Simulation summary

gas-phase reaction [InBr3]2 → 2 InBr3 | a collision-limit estimate on CCSD(T)//PBE0-D3(BJ) (remark: not checked against measurements) | upper-limit estimate of log10(k_∞ / s⁻¹) at T = 200 °C: 5.9 | upper-limit estimate of log10(k_∞ / s⁻¹) at T = 300 °C: 8.2 | upper-limit estimate of log10(k_∞ / s⁻¹) at T = 400 °C: 9.8
gas-phase reaction CF3CHO → CF3 + HCO | RPBE//PBE0-D3(BJ) (remark: not checked against measurements) | ΔH_r(T = 298 K): 294.8 kJ mol⁻¹